Q: What does r²SCAN+rVV10 give for a wurtzite Ga$_{0.67}$Sc$_{0.33}$N(0001) film sandwiched between Ta-terminated TaC(111) electrodes under short-circuit conditions (8 cation monolayers, zigzag-chain minority-cation order, rs-TaC epitaxially strained to the film, abrupt interfaces, single-domain state, values for the interface that P points away from) (remark: not checked against measurements)?
A: The areal density of contacts from the film's N to the electrode's Ta is 10.6 per nm², the shortest length of contacts from the film's N to the electrode's Ta is 2.07 Å, the mean length of contacts from the film's N to the electrode's Ta is 2.09 Å, the areal density of contacts from the film's Sc to the electrode's Ta is 10.6 per nm², the shortest length of contacts from the film's Sc to the electrode's Ta is 3.16 Å and the mean length of contacts from the film's Sc to the electrode's Ta is 3.16 Å.